First-principles data

Compound	Space group	Functional	Closest W–O contact distance [angstrom]	Closest Mn–O contact distance [angstrom]
Mn2WO5	C2/c	r2SCAN+U	1.89	2.03